First-principles data

the Ti-doped (20-21)[1-210] symmetric tilt GB in hcp Ru (ground-state solute position, one solute per 0.72 nm² of boundary) was studied in r2SCAN meta-GGA, where its nearest Ru neighbour distance from the Ti solute equals 2.69 Å, its q_Bader of the Ti solute equals 1.47 e and its site volume of the Ti solute from Voronoi tessellation equals 14.9 Å³.